formula  space group  functional  remark  result
TlGaSTe  P3m1, no. 156  LDA  doubtful: it includes the strain energy of another functional's geometry  formation energy -0.24 eV/atom
Sr2TeI2  R-3m, no. 166  MACE-MPA-0+D3(BJ) (machine-learned potential)  -  shear modulus (Hill average) 9.80 GPa; Young's modulus (Hill average) 25.48 GPa; elastic constant C11 38.99 GPa; elastic constant C12 12.32 GPa; elastic constant C13 14.18 GPa; elastic constant C33 31.44 GPa
Ti4SiC2N3  R3m, no. 160  GFN1-xTB (tight binding)  -  volume 8.8 Å³/atom
Pb2ScBiSn2O9  Cmmm  BLYP  doubtful  hole mass (harmonic mean over directions) 1.558 m_e